Calculated properties

amorphous form of InGaZnO4, O atom (bonded to 1 In, 1 Ga and 1 Zn at 1.82 to 2.10 Å), defect-free, quenched sample 6 by LAK on r²SCAN geometries (remark: such values missed their lab check; a learned potential made the glass) => electric quadrupole coupling constant C_Q of the O-17 nucleus -2.95 MHz